| formula | space group | functional | result |
|---|---|---|---|
| Sc2MnRh3 | Cmmm | DFT-r2SCAN | logarithmic derivative of the magnetic moment with respect to volume 0.38; bulk modulus 157 GPa |
| CaHfO3 | P4/mbm | r2SCAN shifted to the HSE06 gap | static refractive index n(0) 1.96; optical permittivity ε_opt 3.83; real part of the complex refractive index at 589 nm 1.99; birefringence in the long-wavelength limit 0.021; optical anisotropy Δn (589 nm) 0.021; V-number 42 |
| C18H2BrClF10 | P-1, No. 2 | r2SCAN+rVV10 | EFG tensor eigenvalue V_zz for Br 76.4 ×10²¹ V/m²; (V_xx − V_yy)/V_zz at the Br site 0.09; Br quadrupolar coupling constant C_Q (absolute value) 570 MHz; highest Br NQR frequency 286 MHz; EFG tensor eigenvalue V_zz for Cl 36.6 ×10²¹ V/m²; (V_xx − V_yy)/V_zz at the Cl site 0.12 |
| Np2UF11 | Ibam, No. 72 | r2SCAN+U | degree of transport spin polarisation 100 % |